First-principles data

Q: What does r2SCAN give for rhombohedral BaZn(CO3)2(10-14) surface (R-3, #148) (O termination above O and CO)?
A: The surface formation energy is 0.4 J/m^2.